When Li<sub>2</sub>NiMn(PO<sub>4</sub>)<sub>2</sub> (Pmc2<sub>1</sub>, no. 26) is calculated with HSE06, on the structure from r2SCAN+U, of the electrons alone, at long wavelengths, the Δn is 0.016 and the optical refractive index is 1.704.
We ran DFT-r2SCAN on ordered Ta<sub>0.6</sub>Nb<sub>0.4</sub> (I4/mmm, no. 139) and found that its computed band gap is 0.00 eV.
When Si<sub>5</sub>O(PO<sub>4</sub>)<sub>6</sub> (R-3, no. 148) is calculated with r2SCAN+rVV10, the modulus of rigidity (G) is 72 GPa and the elastic modulus is 170 GPa.
When Fe<sub>7</sub>Pt<sub>6</sub> (10-11) (R-3m, no. 166) is calculated with DFT-r2SCAN, the specific surface energy is 1.94 J/m^2.
When Y<sub>6</sub>Mg<sub>5</sub>Sn (Cmmm, no. 65) is calculated with DFT-r2SCAN, the compression modulus is 48 GPa.
When CuTlAs (P4/nmm) is calculated with r2SCAN, for its lowest face, the surface energy γ is 0.12 J/m^2 and the electron work function is 3.44 eV.
We ran DFT-r2SCAN on CaFeO<sub>2</sub> (101) (P-42<sub>1</sub>m, no. 113) and found that its ionization energy is 4.08 eV.
We ran optB86b-vdW on Pt3Sb2 (Ibam) and found that its total magnetic moment per atom is 0.00 μ_B/atom.
When ordered Ta<sub>0.3</sub>Nb<sub>0.7</sub> (C2/m, no. 12) is calculated with DFT-r2SCAN, the compression modulus is 183 GPa.
We ran DFT-r2SCAN on BiPt2Te3 (P-3m1) and found that its volume per atom is 26.0 Å³ per atom.
When Zr<sub>5</sub>O<sub>2</sub>N (311) (C2/c, no. 15) is calculated with DFT-r2SCAN, the specific surface energy is 1.71 J/m^2.
We ran r2SCAN+rVV10 on the (10-14) surface of Ga3Te (R-3m) and found that its WF is 4.34 eV.
When Pr2ThS5 (Pnma) is calculated with DFT-r2SCAN, the E<sub>f</sub> is -2.38 eV/atom.
We ran Boltzmann equation in r2SCAN on BiGaO<sub>3</sub> (Pcca, no. 54) and found that its relative coherence contribution to the lattice thermal conductivity at 300 K (BTE, r2SCAN) is 15.58 %, its lattice thermal conductivity anisotropy ratio κ<sub>max</sub>/κ<sub>min</sub> at 300 K (BTE, r2SCAN) is 2.16, its minimum principal component of κ<sub>ph</sub>(300 K) from the BTE at the r²SCAN level is 1.86 W/m-K, its average phonon broadening relative to mode frequency at 300 K from the BTE with the r2SCAN functional is 2.81 % and its BTE-calculated mean phonon thermal conductivity κ<sub>ph</sub> at 300 K using the r²SCAN functional is 2.99 W/m-K.
When AgGaCr<sub>4</sub>S<sub>8</sub> (F-43m, no. 216) is calculated with DFT-r2SCAN, the volume per atom is 18.4 Å³ per atom.
We ran Boltzmann equation in r2SCAN on ordered Mg<sub>0.5</sub>Zn<sub>0.5</sub>TiO<sub>3</sub> (R3, no. 146) and found that its relative coherence contribution to the lattice thermal conductivity at 300 K (BTE, r2SCAN) is 8.64 %, its lattice thermal conductivity anisotropy ratio κ<sub>max</sub>/κ<sub>min</sub> at 300 K (BTE, r2SCAN) is 1.13, its minimum principal component of κ<sub>ph</sub>(300 K) from the BTE at the r²SCAN level is 5.88 W/m-K, its average phonon broadening relative to mode frequency at 300 K from the BTE with the r2SCAN functional is 2.62 % and its mean phonon thermal conductivity at 300 K calculated with the r2SCAN functional is 6.37 W/m-K.
When KSbP<sub>2</sub>Se<sub>6</sub> (P2<sub>1</sub>, no. 4) is calculated with r2SCAN+rVV10, the E<sub>f</sub> is -0.44 eV/atom.
Experimentally, BiFeO3 (R3c) has a highest zone-centre phonon of 525 cm⁻¹ (rhombohedral R3c, bulk sample, E mode, Raman spectroscopy). When rhombohedral BiFeO<sub>3</sub> (R3c, no. 161) is calculated with DFT-HSE06 (remark: without LO-TO splitting), the top zone-centre optical mode is 674 1/cm.
When NbVO<sub>5</sub> (Pnma, no. 62) is calculated with r2SCAN+rVV10, the E<sub>f</sub> is -2.73 eV/atom.
When Cd5OS4 (I-4) is calculated with r2SCAN+rVV10, the modulus of rigidity (G) is 16 GPa and the elastic modulus is 44 GPa.
When Be2SeS (P-4m2) is calculated with DFT-r2SCAN, the theoretical density is 3.40 g/cm3, the decomposition energy ΔE<sub>d</sub> (compound minus competing phases) is 16 meV atom⁻¹ and the E<sub>coh</sub> is 4.33 eV/atom.
We ran AMSET without the carriers' screening of phonons (r2SCAN's bands fitted to HSE06's, with spin-orbit coupling) on Sr<sub>2</sub>ZnGe<sub>2</sub>O<sub>7</sub> (P-42<sub>1</sub>m, no. 113) and found that its μ<sub>e</sub> (AMSET, 900 K) is 6 cm²/Vs, its n-type PF_max at 900 K calculated with AMSET is 1.9 μW/(cm K²), its AMSET thermopower at n = 10¹⁹ cm⁻³ and T = 900 K is -317 μV/K, its peak dimensionless figure of merit for electron carriers at 900 K with an assumed phonon thermal conductivity κ<sub>ph</sub> is 0.14, its electron drift mobility along the second-best axis at T = 900 K from AMSET is 6 cm²/Vs and its inverse electron lifetime due to polar phonons in the impurity-free crystal at 900 K is 675.1 per ps.
When double perovskite Sr<sub>2</sub>NiMoO<sub>6</sub> (I4/m, no. 87) is calculated with harmonic phonons (r2SCAN+U, with PBEsol+U's Born charges), the lowest q = 0 optical phonon wavenumber at the r2SCAN+U level (negative for an unstable mode) is 35 1/cm, the highest Γ-point phonon frequency without LO-TO splitting (r2SCAN+U) is 819 1/cm, the minimum phonon frequency over cell-doubling q-points calculated with r2SCAN+U (negative values indicate imaginary modes) is 29 1/cm, the r2SCAN+U most negative phonon frequency (0 if no imaginary modes) is 0 1/cm, the phonon ω<sub>max</sub> (r2SCAN+U) is 819 1/cm and the mean phonon wavenumber at the r²SCAN+U level is 322 1/cm.
We ran DFT-r2SCAN on Ta2NiB2 (Immm) and found that its E<sub>f</sub> is -0.73 eV/atom.